Calculated properties

[PET-OMAD-S (machine-learned potential)] AlB3N4 (space group Cm): B0 = 300 GPa